Calculated properties

Ru6MnSi5 [Cmmm]
functional: r²SCAN
electronic DOS at the Fermi energy: 0.24 per eV per atom